Simulation summary

Cu (Fm-3m), Cl_Cu-H_i pair, supercell of 108 sites, d_pair = 2.46 Å, no host neighbors in common, CN(H–Cu) = 5 by DFT-r2SCAN (remark: not checked against measurements) -> binding energy Eb (positive values indicate an attractive interaction) 0.099 eV